First-principles data

Q: What does DFT-r2SCAN give for Mg2CdTe3 (Cc)?
A: The calculated E_g^dir is 2.39 eV.

As measured, Cu2MgSnS4 (I-42m) has a band gap of 1.6 eV.
Task: estimate the DFT-HSE06 result for Cu2MgSnS4 (copper magnesium tin sulfide) (I-42m).
Answer: calculated E_g^dir 1.48 eV and calculated E_g^SOC 1.47 eV

Q: What does DFT-HSE06 give for Ba2Hf7O16 (R-3)?
A: The calculated E_g^dir is 5.93 eV.

Q: What does DFT-HSE06 give for Mn2SiS4 olivine?
A: The calculated E_g^dir is 2.53 eV.

Q: What does HSE06+D3 give for PbGeS2 (P21/c)?
A: The calculated E_g^dir is 2.15 eV, the D_calc is 6.09 g/cm3 and the energy above the lowest-energy combination of other phases is 26 meV atom⁻¹.

Q: What does DFT-HSE06 give for Cu3TaTe2Se2 (Cmm2)?
A: The calculated E_g^dir is 2.38 eV and the calculated E_g^SOC is 1.75 eV.

Q: What does DFT-HSE06 give for BiSb3Te3S3 (Cm)?
A: The calculated E_g^dir is 0.55 eV.

When Y2Si2O7 (C2/m) is measured, the density is 4.05 g/cm³ (keiviite, monoclinic, thortveitite group).
Q: What does r2SCAN0 give for beta-YDS (C2/m)?
A: The calculated E_g^dir is 7.70 eV, the D_calc is 4.06 g/cm3 and the energy above the lowest-energy combination of other phases is -25 meV atom⁻¹.

Q: What does DFT-HSE06 give for LuWO4 (P2/c)?
A: The calculated E_g^dir is 1.76 eV.

Task: estimate the DFT-HSE06 result for CaGa(HPO4)(PO4)·2H2O (P21).
Answer: calculated E_g^dir 6.50 eV

Task: estimate the DFT-HSE06 result for Cd4BeTe5 (R3m).
Answer: calculated E_g^dir 1.78 eV and calculated E_g^SOC 1.48 eV

Task: estimate the r2SCAN0 result for BaPdHf7O16 (P1).
Answer: calculated E_g^dir 4.26 eV, D_calc 9.33 g/cm3 and energy above the lowest-energy combination of other phases 112 meV atom⁻¹

Q: What does DFT-HSE06 give for TbCuOS (P4/nmm) (remark: 4f levels left out)?
A: The calculated E_g^dir is 2.73 eV and the calculated E_g^SOC is 2.72 eV.

Experimentally, Sr3Cu2Sc2O5S2 (I4/mmm) has a band gap of 3.14 eV (undoped).
Task: estimate the PBE0 result for Sr3Cu2Sc2O5S2 (I4/mmm).
Answer: calculated E_g^dir 3.76 eV, D_calc 4.82 g/cm3 and energy above the lowest-energy combination of other phases 21 meV atom⁻¹

Q: What does DFT-HSE06 give for CdSnSbP (Cc)?
A: The calculated E_g^dir is 0.58 eV.

Task: estimate the DFT-HSE06 result for Na2HgSiTe4 (I-4).
Answer: calculated E_g^dir 2.14 eV